PBE run on fergusonite YNbO4 [C2/c], N substituting for O (4-fold site), 6.25% N finished: total spin moment per cell = 1 Bohr magnetons
PBEsol run on MgZnO2 [P3m1], neutral Mg vacancy, 36-atom cell finished: total spin moment per cell = 1.961 Bohr magnetons, largest single-site spin moment (m_max) = 0.240 Bohr magnetons
LDA run on hexagonal Al2SeS [P-6m2], Pb_Al defect (next to 1 Al and 3 S), 1-in-16 replacement (remark: doubtful) finished: total spin moment per cell = 0.000 Bohr magnetons, largest single-site spin moment (m_max) = 0.000 Bohr magnetons
r²SCAN run on trigonal InGa4AlSb6 [P3m1], V_Sb^{0} defect (site 1 of 6), cell size N_atoms = 36 (remark: doubtful) finished: total spin moment per cell = 0.002 Bohr magnetons, largest single-site spin moment (m_max) = 0.000 Bohr magnetons
PBEsol run on HfSSe, V_S^{0} defect in a sheet, supercell of 36 atoms at an in-plane biaxial strain of +2.4% (remark: doubtful: the moment doesn't fit the electron count, so bands are partly filled on this k-mesh) finished: total spin moment per cell = 0.923 Bohr magnetons, largest single-site spin moment (m_max) = 0.058 Bohr magnetons
r²SCAN run on Ge3Si [P3m1], P substituting for Si (site 2 of 2), 12.5% P (remark: doubtful) finished: total spin moment per cell = 0.213 Bohr magnetons, largest single-site spin moment (m_max) = 0.015 Bohr magnetons
PBE run on rhombohedral MnS [R-3m], P_S defect, 1-in-14 replacement (remark: doubtful) finished: total spin moment per cell = 0.001 Bohr magnetons, largest single-site spin moment (m_max) = 4.356 Bohr magnetons
PBEsol run on delafossite CuInO2, Ti_In defect, 1-in-7 replacement (remark: doubtful) finished: total spin moment per cell = 0.003 Bohr magnetons, largest single-site spin moment (m_max) = 0.001 Bohr magnetons